* tetragonal PaNS in No. 129: r²SCAN shear modulus 79.2 GPa, Young's modulus 203 GPa, Poisson ratio 0.28, density 9.36 g/cm³, hydrostatic bulk modulus 154 GPa, universal anisotropy index 0.44
* Li2EuGeS4 in I-42m: HSE06 computed band gap 2.13 eV; vs observed: band gap = 2.54 eV (tetragonal)
* monoclinic Li6Zr2O7 in No. 15: r²SCAN energy above hull 0.0 meV/atom, cohesive energy 5.49 eV/atom, density 3.57 g/cm³
* tetragonal ScPt2In7 in No. 139: r²SCAN mean Bader charge (Sc) 1.39 e, mean Bader charge (Pt) -1.35 e, mean Bader charge (In) 0.19 e
* MgTi2Pt3 in Cmmm: r²SCAN field gradient Vzz (Mg) -0.16 ×10²¹ V/m², field gradient's asymmetry (Mg) 0.03, quadrupole coupling size (Mg) 0.753 MHz, highest NQR line (Mg) 0.226 MHz
* tetragonal ZnGa8Al2 in No. 123: r²SCAN computed band gap 0.00 eV
* SrGaSi in P63/mmc: r²SCAN energy of formation -0.55 eV/atom
* tetragonal NbMnPd14 in No. 123: r²SCAN states at the Fermi level 0.85 per eV per atom